DFT results

Q: What does PBEsol+DMFT at 600 K with no U on the anions, paramagnetic, at long wavelengths give for alpha-Fe2O3?
A: The zero-frequency electronic refractive index n(0) within DMFT is 1.95.
Measurements on it find a refractive index of 3.042 (hematite, at 589 nm).

Q: What does PBEsol+DMFT at 600 K with no U on the anions, paramagnetic, at long wavelengths give for FeV2O6 [C2/m] (double counting: following, bands: pbesol, kelvin: 600, wavelength: 633)?
A: The zero-frequency electronic refractive index n(0) within DMFT is 2.738.

Q: What does r2SCAN+DMFT at 600 K with no U on the anions, paramagnetic, at long wavelengths give for MgMnTe2 [P-4m2]?
A: The zero-frequency electronic refractive index n(0) within DMFT is 2.26.

Task: estimate the r2SCAN+DMFT at 600 K with no U on the anions, paramagnetic, at long wavelengths result for orthorhombic CrVO4.
Answer: zero-frequency electronic refractive index n(0) within DMFT 2.35

Task: estimate the r2SCAN+DMFT at 600 K with no U on the anions, paramagnetic, at long wavelengths result for Mn3Se2S4 [No. 156].
Answer: zero-frequency electronic refractive index n(0) within DMFT 3.98

Q: What does PBEsol+DMFT at 600 K with no U on the anions, paramagnetic, at long wavelengths give for FeIn(BO3)2 [No. 148]?
A: The zero-frequency electronic refractive index n(0) within DMFT is 1.89.

Task: estimate the PBEsol+DMFT at 600 K with no U on the anions, paramagnetic, at long wavelengths result for Ca2CoReO6 [P21/c].
Answer: zero-frequency electronic refractive index n(0) within DMFT 2.739

Q: What does PBEsol+DMFT at 600 K with a U on the anions, paramagnetic, at long wavelengths give for Mn2V3O8 [No. 29] (double counting: following, bands: pbesol, kelvin: 600, wavelength: 633)?
A: The zero-frequency electronic refractive index n(0) within DMFT is 2.43.

Task: estimate the PBEsol+DMFT at 600 K with no U on the anions, paramagnetic, at long wavelengths result for MnSiO3 [No. 15].
Answer: zero-frequency electronic refractive index n(0) within DMFT 1.76
As measured, MnSiO3 (rhodonite, P-1) has a refractive index of 1.724 (natural mineral).

Task: estimate the PBEsol+DMFT at 600 K with no U on the anions, paramagnetic, at long wavelengths result for Fe3CrV4O16 [No. 5].
Answer: zero-frequency electronic refractive index n(0) within DMFT 2.376

Task: estimate the PBEsol+DMFT at 600 K with no U on the anions, paramagnetic, at long wavelengths result for MnPtSeO6 [No. 163].
Answer: zero-frequency electronic refractive index n(0) within DMFT 2.58

Task: estimate the r2SCAN+DMFT at 600 K with a U on the anions, paramagnetic, at long wavelengths result for PrVO3 [P21/c] (double counting: following, bands: r2scan, kelvin: 600, wavelength: 633).
Answer: zero-frequency electronic refractive index n(0) within DMFT 2.03